Simulation summary

Ag4 cluster adsorbed on clean TiC(100), non-reacted adsorption configuration | GGA-PBEsol (remark: the same calculation in r2SCAN+rVV10 missed its lab check) | energy of the heaped or upright form less the flat-lying form: -0.05 eV
gas-phase dissociative ionization e⁻ + nPrSH → nPr⁺ (rearranged) + SH + 2 e⁻, parent molecule: 1-propanethiol | B2GP-PLYP-D3(BJ)//ωB97X-D3(BJ) (remark: not checked against measurements) | 0 K thermochemical limit for the reaction: 10.23 eV
amorphous TiO2 with 4.1 OH/nm², reaction pyridine → C5H5N(H)* (in which the surface's O-H bond parts, with what it took from the surface in brackets), 1.46 nm² of surface per supercell | r2SCAN+rVV10 (remark: not checked against measurements; one patch of a glass that a learned potential made) | ΔE_rxn (separated reactants → adsorbed products): -1.44 eV
slab model of the tetragonal ZrO2 (001) surface (P42/nmc, free-standing, 8 cation layers), pristine surface, indexed using lattice parameters 3.6, 3.6 and 5.2 Å | LDA on r2SCAN+rVV10 geometries (remark: not checked against measurements) | γ_surf (mean of both faces): 1.66 J/m^2 | ΔE vs. bulk monoclinic (P21/c): 390.3 meV per cation | parent bulk phase energy with the monoclinic (P21/c) bulk set to zero: 54.7 meV per cation | magnitude of the vacuum-level offset between the two faces: 0.00 eV
non-polar orthorhombic (Pbcn) Hf0.5Zr0.5O2 with Cd on 3.12% of the cation sites and compensating vacancies on 1.56% of the O sites, stress-free, one quasi-random Zr16Hf15CdO63 cell | r2SCAN+rVV10 (remark: not checked against measurements) | relative energy with respect to the ferroelectric Pca2_1 phase: 108.6 meV per formula unit
rock salt AlN with Dy on 33.3% of the cation sites, stress-free, one quasi-random Al32Dy16N48 cell | LDA (remark: the same calculation in r2SCAN+rVV10 missed its lab check) | energy difference from the wurtzite phase, E − E_wurtzite: 239.7 meV per formula unit
α-Al2O3, Se-for-O substitution, neutral point defects, number density 1·10²⁰ cm⁻³ | PBEsol (partly with r2SCAN force constants) + T-matrix and Boltzmann transport (remark: the same calculation in r2SCAN missed its lab check) | κ_lat perpendicular to c at 300 K: 26.0 W/m·K | κL ∥ c at 300 K: 26.0 W/m·K
clean Ru(0001), reaction Ru(PhEt)(Et-chd) → Ru(PhEt)* + Et-chd* (Ru(PhEt)(Et-chd) = (1-ethyl-1,4-cyclohexadiene)(ethylbenzene)ruthenium) at a full inhibitor layer of butanal (bound by butanal → C4H7O* + ½ H2; 3.8 per nm²), less one molecule per cell,, 1.57 nm² of surface per supercell | r2SCAN+rVV10 (remark: not checked against measurements; a spectator ligand has slipped on or left its metal; the inhibitors move aside, over an unknown barrier) | ΔE_rxn (separated reactants → adsorbed products): -1.25 eV
In substituting for one Pt atom at a depth of 1.0 Å in Si-terminated PtSi(011), cell edges b₀ < a₀ < c₀, In sits off the site in the optimized structure | BEEF-vdW on rescaled rev-vdW-DF2 geometries (remark: the same calculation in rev-vdW-DF2 missed its lab check on pure metals) | substitutional impurity formation energy (μ_In set by gaseous InH3 minus 3/2 H2, μ_Pt by bulk solid Pt): -0.84 eV
bare TiN(100), tricarbonyl(trimethylenemethane)ruthenium adsorbed on a full inhibitor layer of trimethoxy(propyl)silane (bound by Si(nPr)(OMe)3 → SiC5H13O2* + CH3O*; 1.7 per nm²), 1.78 nm² cell, gas at 10 Pa | transition-state theory on r2SCAN+rVV10 (remark: not checked against measurements; its electronic state is in doubt; with estimated vibrations) | log10(θ) at adsorption-desorption equilibrium for the intact molecule, 250 °C, reactions ignored: -9.6
gas-phase reaction Sn(iPr-amd)2 → Sn(iPr-amd) + iPr-amd, iPr-amd: N,N'-diisopropylacetamidinato | a collision-limit estimate on ωB97M-V//PBE0-D3(BJ) (remark: not checked against measurements) | upper-bound log10 k(p→∞) at 200 °C, with k in s⁻¹: -11.4 | upper-bound log10 k(p→∞) at 300 °C, with k in s⁻¹: -5.5 | upper-bound log10 k(p→∞) at 400 °C, with k in s⁻¹: -1.3
clean W(110), dimethylbis(methylcyclopentadienyl)hafnium adsorbed on a full inhibitor layer of aniline (bound by aniline → C6H6N* + ½ H2; 2.0 per nm²), less one molecule per cell,, 1.48 nm² of surface per supercell | optB88-vdW//r2SCAN+rVV10 (remark: not checked against measurements) | molecular ΔE_ads (negative for binding): -0.70 eV
polar dissociation of an isolated WO2F2 molecule to WOF2⁺ and O⁻ by electron impact | PBE0-D3(BJ)//ωB97X-D3(BJ) (remark: not checked against measurements) | 0 K thermochemical limit for the reaction: 14.80 eV
Br/Si(100), coverage 3.4 Br nm⁻², adsorbed on the clean p(2×2) buckled-dimer reconstruction, removal of one surface atom as SiBr(g), periodic surface cell, 1.18 nm² in area | rev-vdW-DF2//r2SCAN+rVV10 (remark: not checked against measurements; an upper bound) | ΔE_removal at the most favorable site found, with any ligands drawn from the surface: 5.58 eV
2H-WS2 (P63/mmc), C on S's site, 2H polytype, at the measured lattice, charge 0, atom: S with 3 W at 2.39 to 2.41 Å, 4.0 Å from the defect | r²SCAN | ground-state Bader charge of S: -0.70 e | change in S Bader charge relative to the perfect crystal: -0.01 e
gas-phase reaction Sn(tBu)(NMe2)3 → Sn(NMe2)3 + tBu | a collision-limit estimate on CCSD(T)//PBE0-D3(BJ) (remark: not checked against measurements) | upper-bound log10 k(p→∞) at 200 °C, with k in s⁻¹: -4.8 | upper-bound log10 k(p→∞) at 300 °C, with k in s⁻¹: -0.4 | upper-bound log10 k(p→∞) at 400 °C, with k in s⁻¹: 2.7
pre-reaction complex of the gas-phase protolysis Ga(CH3)3 + CH3OH → Ga(CH3O)(CH3)2 + CH4, spin multiplicity 1 | ωB97X-D3(BJ) | H–C distance (bond formed in the reaction): 3.03 Å | H–C Mayer BO (bond made in the reaction): 0.00
reaction RhO(EtCp)* → Rh(EtCp)* + O* on Rh(211) | optB88-vdW//rev-vdW-DF2 (remark: this method puts whole depositions too far uphill; a bond is so stretched that an adsorbate may be little more than its pieces) | ΔE of reaction with adsorbates at infinite separation: -0.05 eV
substitutional S at a top-layer Si site of the Si-terminated IrSi(011) surface, indexed with b < a < c | rev-vdW-DF2 (remark: this method missed its lab check on pure metals; reference state: a whole plane shifted sideways, so it may depend on the slab's size) | ΔE_seg (this site minus the equivalent site at 4.5 Å depth): -1.53 eV
reaction MoCpCl* → MoCl* + (Cp)* on Mo(110) | RPBE//rev-vdW-DF2 (remark: this method puts whole depositions too far uphill) | ΔE of reaction with adsorbates at infinite separation: 0.21 eV
gaseous RuCpMe(CO)⁻, anion of: carbonyl(cyclopentadienyl)(methyl)ruthenium | ωB97M-V//ωB97X-D3(BJ) | ground state multiplicity M: 2
SiO2 (amorphous), one H2O molecule, transition state at a single cell's bottleneck: centre to nearest atom of the empty glass 1.96 Å, shortest guest–glass separation O···Si 2.01 Å | r2SCAN+rVV10 (remark: a learned potential made the glass; what the saddle joins is unconfirmed; the barrier is only a lower bound for its path) | ω_harm of the guest (7th highest mode, fixed host): 300 cm⁻¹ | ω_harm of the guest (8th highest mode, fixed host): 260 cm⁻¹
oxygen vacancy in TiN(001)/m-ZrO2(010)/TiN(001) stack with oxygen content raised by 5.5 atoms per nm², monoclinic ZrO2 region, 6.7 Å away from the last atomic plane of the electrode at interface 1, bonded to 3×Zr, 9.2×10¹³ cm⁻² | r²SCAN (remark: one site in one model; a lone defect's would differ; not checked against measurements) | defect formation energy, EF set by the metal electrode, μ from the total energy of the O2 molecule: 5.64 eV | energy to scavenge this O into the electrode by exchange with an inner N, which moves towards or into the interface (ΔE < 0 favourable): 4.78 eV | ΔE_scav for O from this site into a N vacancy already present in the electrode (< 0 favourable): 0.79 eV | reaction energy for moving this site's oxygen atom to the nearer interface (negative = exothermic): 3.72 eV
the second transition state in the aqueous cleavage of the Si-O bond of Si((CH2)3NH2)(OH)2-OSiH3 (a cluster model of a low-k film or a silane's monolayer) by F⁻, 3 further explicit waters, etchant at 1 mol/L, associative path; at this point: Si-O breaks | B3LYP-D4/C-PCM | r(Si–O_leaving): 2.314 Å | imaginary-mode frequency νi (magnitude): 168 cm⁻¹